{"formula": "BaNb7O9", "sg": "P4/mmm, No. 123", "xc": "r2SCAN, for the best-conducting or the mean polarisation", "remark": "above a zero of ε1 at 0.63 eV that is too damped to count", "energy of the lowest-lying plasmon mode for the most conducting or the mean polarization [eV]": 13.33}
{"formula": "PtCu2Be3", "sg": "R3m, No. 160", "xc": "isotropic Eliashberg theory in PBEsol", "Tc (isotropic Migdal–Eliashberg) [K]": 0.8}
{"formula": "NaLa2FeO6", "sg": "R-3, No. 148", "xc": "r2SCAN+U", "density ρ [g/cm^3]": 6.10, "E_compound − E_competing phases [meV per atom]": 15}
{"formula": "Ta3CN", "sg": "P63mc, No. 186", "xc": "r²SCAN", "formation energy [eV atom⁻¹]": -0.85}
{"formula": "CsLuCl3", "sg": "P63/mmc, No. 194", "xc": "r2SCAN+rVV10, from the optical spectrum", "ωp,intra [eV]": 2.69}
{"formula": "LiAl(CN2)2", "sg": "Pnnm, No. 58", "xc": "DFT-LDA", "magnetic moment per atom [μB per atom]": 0.00}
{"formula": "Zr2Ir", "sg": "I4/mcm, No. 140", "case": "wavelength: 633, thickness: 10", "xc": "r2SCAN, from the optical spectrum", "ωp,intra [eV]": 3.78}
{"formula": "ScZn9Sb2", "sg": "P321, No. 150", "xc": "r2SCAN+rVV10", "magnetic moment per atom [μB per atom]": 0.00}
{"formula": "NaCu2S2", "sg": "P-3m1", "xc": "r2SCAN, from the Fermi surface", "directionally averaged Drude plasma energy [eV]": 2.80}
{"formula": "Cs2SiF6", "sg": "Fm-3m, No. 225", "xc": "r²SCAN", "electronic dielectric constant": 1.97, "lowest optical phonon frequency [cm-1]": 66, "highest Γ-point phonon frequency including LO–TO splitting [cm-1]": 773, "wavenumber span over which the real part of the dielectric function ε1 is negative, within 770 to 1250 cm⁻¹ [cm-1]": 3}
{"formula": "AcAu2", "sg": "P6/mmm, No. 191", "xc": "isotropic Eliashberg theory in PBEsol", "Tc (isotropic Migdal–Eliashberg) [K]": 0.2}
{"formula": "Li2BaPb", "sg": "Pmmn, No. 59", "xc": "HSE", "calculated VBM–CBM gap [eV]": 0.00}